Simulation summary

Calculations on NbMnO<sub>4</sub> (space group #6) with HSE06 yield a max. abs. magnetic moment per Mn atom (within atomic spheres) of 3.30 μ_B.